DFT results

compound	space group	method	result
Br3K2Rb	P-3m1	r2SCAN+rVV10	convex hull distance ΔE_hull 3 meV per atom; cohesion energy 3.17 eV per atom; density ρ 3.05 g/cm3
AlGa4In	C2/m	DFT (r2SCAN)	interband part of Im ε(ω) at a photon energy of 3 eV 8.7; interband part of Im ε(ω) at a photon energy of 5 eV 1.6